{"compound": "Hg2InRbSe4", "space_group": "I222", "system": "keeping the CsHg2InSe4 lattice", "method": "DFT-r2SCAN", "mean nearest-neighbour (NN) spacing [Å]": 2.651, "⟨dNN⟩ (Rb site, 8-fold coordination) [Å]": 3.768}
{"compound": "CdPS2Se", "space_group": "C2/m", "method": "PET-OMat-S+D3(BJ) (machine-learned potential)", "ΔHf [eV atom⁻¹]": -0.44}
{"compound": "Br3Pb", "space_group": "C2/m", "method": "rVV10", "lowest q = 0 optical phonon frequency ν_opt (minus sign if imaginary) [cm⁻¹]": 25.76}
{"compound": "HfO4Ta2", "space_group": "I4_1/amd", "method": "DFT-r2SCAN", "remark": "doubtful", "density of electronic states g(E) within roughly 0.4 eV on either side of the Fermi level [states/eV per atom]": 0.306}
{"compound": "MoN2", "space_group": "P-6m2", "system": "biaxial ε∥ = +0.75%, (0001) plane", "method": "DFT-r2SCAN", "out-of-plane strain ε⊥ for the (0001) orientation [%]": -0.281}
{"compound": "CHf3N4Ti2", "space_group": "P-6m2", "method": "PBEsol+DMFT", "calculated energy gap [eV]": 0.00}
{"compound": "BaCa2O4Zn", "space_group": "Cmmm", "method": "r2SCAN+D4", "calculated energy gap [eV]": 2.60}
{"compound": "BiIn2S6Sb", "space_group": "Pmn2_1", "system": "biaxial ε∥ = +0.75%, (100) plane", "method": "evGW@r2SCAN", "calculated minimum direct band gap [eV]": 2.750}